DFT results

formula & case & method & remark & result \\
\hline
InGaZnO4 in a low-density amorphous state at 4.75 g/cm³ & O atom (bonded to 1 In and 2 Ga; to 1 In, 1 Ga and 1 Zn without the defect; 1.56 Å from the defect) at an O vacancy (charge 0; the missing O was bonded to 2 Ga and 1 Zn; nearest metals Ga at 2.1 Å, Ga at 2.4 Å, Zn at 2.6 Å, In at 3.6 Å and In at 3.6 Å) & DFT-r2SCAN & such values missed their lab check; a learned potential made the glass & oxygen-17 quadrupolar coupling C_Q 5.72 MHz; asymmetry parameter of the nuclear quadrupole interaction 0.50 \\
α-cristobalite SiO2(101) with 4.9 single silanols per nm² & In atom (in C2H6In; bonded to 2 C, and to 2 O of the surface) of the adsorbed product of the step O-H* + InMe3 → O-InMe2* + CH4, coverage 0.61 per nm² & r2SCAN on r2SCAN+rVV10 geometries & the product may have lower forms & Bader charge on In in the ground state 1.41 e; Bader atomic charge q(In) in the core-hole final state, hole charge counted 1.82 e; adsorbate Bader electron gain in the core-hole state (overstates charge transfer) 0.18 \\
Mg_Cu in Cu(111) (site depth 4.1 Å) & - & BEEF-vdW on rescaled rev-vdW-DF2 geometries & the same calculation in rev-vdW-DF2 missed its lab check on pure metals & energy to replace one copper atom with magnesium using the elemental solids as reservoirs -0.13 eV \\
reaction TaCp(CO)2* → Ta(CO)2* + (Cp)* on Si-terminated TaSi2(10-12) & - & optB88-vdW//rev-vdW-DF2 & the same calculation in rev-vdW-DF2 missed its lab check; the surface itself rearranges; DFT didn't follow the whole path & reaction barrier measured from the adsorbed reactant 2.34 eV \\
gas-phase reaction Mn(dmamp)2 → Mn(dmamp) + dmamp & dmamp: 1-dimethylamino-2-methyl-2-propoxo & ωB97M-V//PBE0-D3(BJ) & not checked against measurements; the functionals disagree widely & BDE at 298 K 442.4 kJ mol⁻¹; Gibbs free energy change of the reaction at 298 K and 1 bar 375 kJ mol⁻¹; Gibbs free energy change of the reaction at 500 K and 1 bar 327 kJ mol⁻¹; Gibbs free energy change of the reaction at 700 K and 1 bar 279 kJ mol⁻¹ \\
gaseous CoCp(CO) & name: carbonyl(cyclopentadienyl)cobalt & ωB97M-V//ωB97X-D3(BJ) & - & spin degeneracy of the electronic ground state 3 \\
adsorbed Mo(cyclo-C(CH2)CHCHCHCHCH) on the (110) facet of molybdenum & - & rev-vdW-DF2 & - & net Bader charge of the adsorbate -1.41 e; ΔΦ (after minus before adsorption) at one adsorbate per 1.12 nm² -0.94 eV; upper end of the adsorbate's harmonic vibrational spectrum 3066 cm-1 \\
reaction CHCHCHCHCHCH* + O* → CHCHCHCHCHC* + OH* on the Rh(111) surface & - & optB88-vdW//rev-vdW-DF2 & not checked against measurements & surface reaction energy ΔE, each adsorbate in its own cell 0.17 eV \\